* 2H-tungsten diselenide [P63/mmc, hexagonal], Cl replacing Se, total magnetic moment 0 μB for q = +1 and 1 μB for q = 0: DD-r²SCAN + one-dimensional multiphonon theory with HSE06 coupling (remark: from an extrapolated curve; near or past the s-wave limit, so it only shows fast capture; such values missed their lab check badly, and real capture can be far faster) direct multiphonon capture cross-section at 300 K (electron capture at charge +1) 4.2e-13 cm²
* rock-salt magnesium oxide, Nb replacing Mg, total magnetic moment 2 μB for q = +1 and 3 μB for q = 0: r²SCAN + one-dimensional multiphonon theory with HSE06 coupling (remark: the carrier changes its orbital on the way; other routes probably dominate; such values missed their lab check badly, and real capture can be far faster) direct multiphonon capture cross-section at 300 K (electron capture at charge +1) 2e-20 cm²
* zinc-blende gallium phosphide, Si replacing P, total magnetic moment 1 μB for q = 0 and 0 μB for q = -1: DD-r²SCAN + one-dimensional multiphonon theory with HSE06 coupling (remark: from an extrapolated curve; near or past the s-wave limit, so it only shows fast capture; such values missed their lab check badly, and real capture can be far faster) direct multiphonon capture cross-section at 300 K (hole capture at charge -1) 5.2e-14 cm²
* 4H-silicon carbide, defect pair of a vacant Si site and Ga replacing Si, Si_h–Si_k site pair, M(q = -2) = 3 μ_B, M(q = -3) = 2 μ_B: HSE06 + one-dimensional multiphonon theory (remark: the spin is unsure; the pair isn't bound at some charges; the carrier changes its orbital on the way; from an extrapolated curve; such values missed their lab check badly, and real capture can be far faster) direct multiphonon capture cross-section at 300 K (electron capture at charge -2) 5.6e-21 cm², direct multiphonon capture cross-section at 150 K (electron capture at charge -2) 4.9e-22 cm², direct multiphonon capture cross-section at 450 K (electron capture at charge -2) 1.7e-20 cm², direct multiphonon capture coefficient at 300 K (electron capture at charge -2) 1.1e-13 cm³/s, activation energy of the capture cross-section near 300 K (electron capture at charge -2) 0.08 eV
* cubic diamond (carbon), substitutional Y, total magnetic moment 1 μB for q = +2 and 0 μB for q = +1: DD-r²SCAN + one-dimensional multiphonon theory with HSE06 coupling (remark: may be a broken-symmetry spin state; the spin is unsure; the carrier changes its orbital on the way; from an extrapolated curve; depends on where the coupling is taken; such values missed their lab check badly, and real capture can be far faster) direct multiphonon capture cross-section at 300 K (hole capture at charge +1) 7.7e-18 cm²
* diamond cubic silicon [Fd-3m, cubic], defect pair of substitutional Te and substitutional S, total magnetic moment 1 μB for q = +1 and 0 μB for q = 0: HISS + one-dimensional multiphonon theory with HSE06 coupling (remark: depends on the cell's size; from an extrapolated curve; other routes probably dominate; such values missed their lab check badly, and real capture can be far faster) direct multiphonon capture cross-section at 300 K (electron capture at charge +1) 8.7e-15 cm²
* α-quartz silica [P3221, trigonal], defect pair of Zr replacing Si and Ga replacing Si, total magnetization (μB): 2 for q = +1, 1 for q = 0, metastable minimum for q = +1: HSE06 + one-dimensional multiphonon theory (remark: the same atoms are lower as another defect; from an extrapolated curve; such values missed their lab check badly, and real capture can be far faster) direct multiphonon capture cross-section at 300 K (hole capture at charge 0) 2.1e-17 cm², direct multiphonon capture cross-section at 150 K (hole capture at charge 0) 1.5e-18 cm², direct multiphonon capture cross-section at 450 K (hole capture at charge 0) 7.9e-17 cm², direct multiphonon capture coefficient at 300 K (hole capture at charge 0) 1.2e-10 cm³/s, activation energy of the capture cross-section near 300 K (hole capture at charge 0) 0.09 eV
* zinc-blende gallium arsenide, defect pair of a vacant As site and Sn replacing Ga, total magnetic moment 0 μB for q = 0 and 1 μB for q = -1: HSE06 + one-dimensional multiphonon theory (remark: the same atoms are lower as another defect; such values missed their lab check badly, and real capture can be far faster) direct multiphonon capture cross-section at 300 K (electron capture at charge 0) 7.6e-16 cm², direct multiphonon capture cross-section at 150 K (electron capture at charge 0) 7.7e-16 cm², direct multiphonon capture cross-section at 450 K (electron capture at charge 0) 6.5e-16 cm², direct multiphonon capture coefficient at 300 K (electron capture at charge 0) 3.6e-08 cm³/s, activation energy of the capture cross-section near 300 K (electron capture at charge 0) -0.01 eV
* B4 zinc oxide, Ir replacing Zn, total magnetic moment 1 μB for q = +2 and 2 μB for q = +1: DD-r²SCAN + one-dimensional multiphonon theory with HSE06 coupling (remark: from an extrapolated curve; depends on where the coupling is taken; such values missed their lab check badly, and real capture can be far faster) direct multiphonon capture cross-section at 300 K (hole capture at charge +1) 5.5e-19 cm²
* cubic Y2O3 [Ia-3], interstitial H, net spin 0 μB at charge +1 and 1 μB at charge 0: HISS + one-dimensional multiphonon theory with HSE06 coupling (remark: one charge is never the lowest (negative U); from an extrapolated curve; such values missed their lab check badly, and real capture can be far faster) direct multiphonon capture cross-section at 300 K (electron capture at charge +1) 2.6e-14 cm²
* HfZrO4 [Pc], W on Hf's site next to interstitial H, net spin 1 μB at charge -2 and 0 μB at charge -3, in a metastable form at charge -2: HSE06 + one-dimensional multiphonon theory (remark: such values missed their lab check badly, and real capture can be far faster) direct multiphonon capture cross-section at 300 K (electron capture at charge -2) 5.6e-18 cm², direct multiphonon capture cross-section at 150 K (electron capture at charge -2) 6e-19 cm², direct multiphonon capture cross-section at 450 K (electron capture at charge -2) 1.4e-17 cm², direct multiphonon capture coefficient at 300 K (electron capture at charge -2) 4.8e-11 cm³/s, activation energy of the capture cross-section near 300 K (electron capture at charge -2) 0.07 eV
* α-gallium nitride, interstitial Ta, total magnetic moment 0 μB for q = +3 and 1 μB for q = +2: HISS + one-dimensional multiphonon theory with HSE06 coupling (remark: the same atoms are lower as another defect; other routes probably dominate; depends on where the coupling is taken; such values missed their lab check badly, and real capture can be far faster) direct multiphonon capture cross-section at 300 K (electron capture at charge +3) 8.2e-20 cm²
* theta-alumina, interstitial H, total magnetic moment 1 μB for q = 0 and 0 μB for q = -1: r²SCAN + one-dimensional multiphonon theory with HSE06 coupling (remark: one charge is never the lowest (negative U); from an extrapolated curve; near or past the s-wave limit, so it only shows fast capture; such values missed their lab check badly, and real capture can be far faster) direct multiphonon capture cross-section at 300 K (hole capture at charge -1) 3.5e-13 cm²
* IGZO [P2/m, monoclinic], defect pair of an O self-interstitial and Hf replacing In, cations ordered, In site, first shell of 6 O with mean distance 2.19 Å, m_tot = 1 μB at q = +2 and 0 μB at q = +1: DD-r²SCAN + one-dimensional multiphonon theory with HSE06 coupling (remark: such values missed their lab check badly, and real capture can be far faster) direct multiphonon capture cross-section at 300 K (hole capture at charge +1) 4.7e-19 cm²
* tetragonal strontium titanate, Cr replacing Ti, total magnetic moment 0 μB for q = +2 and 1 μB for q = +1: HSE06 + one-dimensional multiphonon theory (remark: the same atoms are lower as another defect; depends on the cell's size; may include a distortion of the host itself; other routes probably dominate; such values missed their lab check badly, and real capture can be far faster) direct multiphonon capture cross-section at 300 K (hole capture at charge +1) 6.9e-18 cm², direct multiphonon capture cross-section at 150 K (hole capture at charge +1) 7.6e-18 cm², direct multiphonon capture cross-section at 450 K (hole capture at charge +1) 6.5e-18 cm², direct multiphonon capture coefficient at 300 K (hole capture at charge +1) 4.5e-11 cm³/s, activation energy of the capture cross-section near 300 K (hole capture at charge +1) 0.00 eV
* hexagonal lanthanum oxide [P-3m1, trigonal], C replacing La, total magnetic moment 1 μB for q = +2 and 0 μB for q = +1: r²SCAN + one-dimensional multiphonon theory with HSE06 coupling (remark: the same atoms are lower as another defect; the host also self-traps holes; from an extrapolated curve; such values missed their lab check badly, and real capture can be far faster) direct multiphonon capture cross-section at 300 K (hole capture at charge +1) 7.9e-21 cm²
* wurtzite AlN [P63mc], Re on Al's site, net spin 1 μB at charge +3 and 2 μB at charge +2: HISS + one-dimensional multiphonon theory with HSE06 coupling (remark: other routes probably dominate; the repulsion is overstated; such values missed their lab check badly, and real capture can be far faster) direct multiphonon capture cross-section at 300 K (hole capture at charge +2) 2.9e-24 cm²
* monoclinic hafnium oxide [P21/c, monoclinic], defect pair of interstitial N and Ti replacing Hf, total magnetic moment 1 μB for q = +2 and 0 μB for q = +1: HISS + one-dimensional multiphonon theory with HSE06 coupling (remark: a lower electronic state was found; the host also self-traps holes; such values missed their lab check badly, and real capture can be far faster) direct multiphonon capture cross-section at 300 K (hole capture at charge +1) 6.2e-18 cm²
* baddeleyite (zirconia), C replacing O, 4-fold Zr-coordinated O site, mean distance 2.21 Å, total magnetic moment 1 μB for q = +1 and 0 μB for q = 0, metastable configuration for q = +1: HSE06 + one-dimensional multiphonon theory (remark: one charge is never the lowest (negative U); other routes probably dominate; depends on where the coupling is taken; such values missed their lab check badly, and real capture can be far faster) direct multiphonon capture cross-section at 300 K (electron capture at charge +1) 5.1e-17 cm², direct multiphonon capture cross-section at 150 K (electron capture at charge +1) 1.8e-17 cm², direct multiphonon capture cross-section at 450 K (electron capture at charge +1) 1.7e-16 cm², direct multiphonon capture coefficient at 300 K (electron capture at charge +1) 3.4e-10 cm³/s, activation energy of the capture cross-section near 300 K (electron capture at charge +1) 0.07 eV
* β-gallium oxide, defect pair of a vacant O site and S replacing O, 3-fold Ga-coordinated O site (mean distance 1.91 Å) and 4-fold Ga-coordinated O site (mean distance 2.01 Å), total magnetic moment 1 μB for q = +3 and 0 μB for q = +2: r²SCAN + one-dimensional multiphonon theory with HSE06 coupling (remark: one charge is never the lowest (negative U); the same atoms are lower as another defect; the pair isn't bound at some charges; one charge would lose its carrier to a band; from an extrapolated curve; other routes probably dominate; such values missed their lab check badly, and real capture can be far faster) direct multiphonon capture cross-section at 300 K (electron capture at charge +3) 4e-22 cm²
* alpha-germanium, defect pair of substitutional C and substitutional C, total magnetic moment 1 μB for q = -1 and 0 μB for q = -2: HISS + one-dimensional multiphonon theory with HSE06 coupling (remark: the spin is unsure; the pair isn't bound at some charges; such values missed their lab check badly, and real capture can be far faster) direct multiphonon capture cross-section at 300 K (electron capture at charge -1) 1.2e-15 cm²
* zinc-blende indium phosphide, P self-interstitial, total magnetic moment 1 μB for q = 0 and 0 μB for q = -1: HISS + one-dimensional multiphonon theory with HSE06 coupling (remark: such values missed their lab check badly, and real capture can be far faster) direct multiphonon capture cross-section at 300 K (electron capture at charge 0) 2.1e-16 cm²
* cubic indium oxide, Ir replacing In, at the In site with 6 O neighbors (average distance 2.18 Å), spin moment 2 μB in the +2 charge state and 1 μB in the +1 charge state: HISS + one-dimensional multiphonon theory with HSE06 coupling (remark: from an extrapolated curve; other routes probably dominate; such values missed their lab check badly, and real capture can be far faster) direct multiphonon capture cross-section at 300 K (electron capture at charge +2) 6.4e-18 cm²
* anatase TiO2 [I41/amd], Co on Ti's site, net spin 3 μB at charge +2 and 2 μB at charge +1, in a metastable form at charge +2: HISS + one-dimensional multiphonon theory with HSE06 coupling (remark: the same atoms are lower as another defect; the host also self-traps holes; such values missed their lab check badly, and real capture can be far faster) direct multiphonon capture cross-section at 300 K (hole capture at charge +1) 1.1e-15 cm²
* h-boron nitride, O replacing N, total magnetic moment 0 μB for q = +1 and 1 μB for q = 0: HSE06 + one-dimensional multiphonon theory (remark: the carrier changes its orbital on the way; from an extrapolated curve; near or past the s-wave limit, so it only shows fast capture; such values missed their lab check badly, and real capture can be far faster) direct multiphonon capture cross-section at 300 K (electron capture at charge +1) 8.4e-13 cm², direct multiphonon capture cross-section at 150 K (electron capture at charge +1) 1.7e-12 cm², direct multiphonon capture cross-section at 450 K (electron capture at charge +1) 5.4e-13 cm², direct multiphonon capture coefficient at 300 K (electron capture at charge +1) 9.1e-06 cm³/s, activation energy of the capture cross-section near 300 K (electron capture at charge +1) -0.03 eV
* zinc-blende SiGe, Cu replacing Si, ordered-alloy cell, N↑ − N↓ equivalent to 0 μB with defect charge -1 and 1 μB with defect charge -2: HSE06 + one-dimensional multiphonon theory (remark: the spin is unsure; other routes probably dominate; such values missed their lab check badly, and real capture can be far faster) direct multiphonon capture cross-section at 300 K (electron capture at charge -1) 3.3e-20 cm², direct multiphonon capture cross-section at 150 K (electron capture at charge -1) 1.4e-22 cm², direct multiphonon capture cross-section at 450 K (electron capture at charge -1) 5.4e-19 cm², direct multiphonon capture coefficient at 300 K (electron capture at charge -1) 6.7e-13 cm³/s, activation energy of the capture cross-section near 300 K (electron capture at charge -1) 0.19 eV
* cubic scandium oxide, F replacing O, total magnetic moment 0 μB for q = +1 and 1 μB for q = 0: HSE06 + one-dimensional multiphonon theory (remark: from an extrapolated curve; other routes probably dominate; such values missed their lab check badly, and real capture can be far faster) direct multiphonon capture cross-section at 300 K (electron capture at charge +1) 2.3e-16 cm², direct multiphonon capture cross-section at 150 K (electron capture at charge +1) 1.2e-16 cm², direct multiphonon capture cross-section at 450 K (electron capture at charge +1) 3.7e-16 cm², direct multiphonon capture coefficient at 300 K (electron capture at charge +1) 2.6e-09 cm³/s, activation energy of the capture cross-section near 300 K (electron capture at charge +1) 0.03 eV
* beta-silicon nitride [P63/m, hexagonal], Tc replacing Si, total magnetic moment 1 μB for q = +2 and 2 μB for q = +1: DD-r²SCAN + one-dimensional multiphonon theory with HSE06 coupling (remark: depends on where the coupling is taken; such values missed their lab check badly, and real capture can be far faster) direct multiphonon capture cross-section at 300 K (hole capture at charge +1) 7.8e-22 cm²
* rhombohedral lanthanum aluminate, Ti replacing Al, total magnetic moment 0 μB for q = +1 and 1 μB for q = 0: DD-r²SCAN + one-dimensional multiphonon theory with HSE06 coupling (remark: from an extrapolated curve; other routes probably dominate; depends on where the coupling is taken; such values missed their lab check badly, and real capture can be far faster) direct multiphonon capture cross-section at 300 K (electron capture at charge +1) 1.1e-17 cm²
* Si2N2O [Cmc21], Sb on Si's site, net spin 1 μB at charge -2 and 0 μB at charge -3, in a metastable form at charge -3: HISS + one-dimensional multiphonon theory with HSE06 coupling (remark: one charge is never the lowest (negative U); the same atoms are lower as another defect; the repulsion is overstated; depends on where the coupling is taken; such values missed their lab check badly, and real capture can be far faster) direct multiphonon capture cross-section at 300 K (electron capture at charge -2) 5.6e-21 cm²